Compound & System & Functional & Remark & Result \\
\hline
single arsenic vacancy near the interface of fully strained In$_{0.5}$Ga$_{0.5}$As on (001)-oriented InP & z = 0.8 Å into In$_{0.5}$Ga$_{0.5}$As, with z = 0 at interface 1, site surrounded by 1 Ga and 3 In nearest neighbours & r²SCAN & one site in one model; one charge is only metastable; the same calculation in HSE06 missed its lab check & E$_{t}$ − E$_{v}$ (+3/+2), In$_{0.5}$Ga$_{0.5}$As -0.31 eV; E$_{t}$ − E$_{v}$ (+3/+1), In$_{0.5}$Ga$_{0.5}$As -0.52 eV; E$_{t}$ − E$_{v}$ (+2/+1), In$_{0.5}$Ga$_{0.5}$As -0.73 eV; E$_{t}$ − E$_{v}$ (+1/0), In$_{0.5}$Ga$_{0.5}$As 0.45 eV; E$_{t}$ − E$_{v}$ (+1/-1), In$_{0.5}$Ga$_{0.5}$As 0.39 eV; E$_{t}$ − E$_{v}$ (0/-1), In$_{0.5}$Ga$_{0.5}$As 0.34 eV \\
regular As-As bond with added H and OH near the interface of Al2O3 on As-terminated In0.5Ga0.5As(001) & 1.2 Å inside the In$_{0.5}$Ga$_{0.5}$As from interface 1, where its top As-terminated (001) surface meets Al$_{2}$O$_{3}$ & HSE06 & one site in one model; one charge is only metastable; a lower structure may be missing; includes a wider rearrangement of the stack; this method missed its lab check & E$_{t}$ − E$_{v}$ (0/-1), In$_{0.5}$Ga$_{0.5}$As 2.14 eV; E$_{t}$ − E$_{v}$ (0/-2), In$_{0.5}$Ga$_{0.5}$As 1.23 eV \\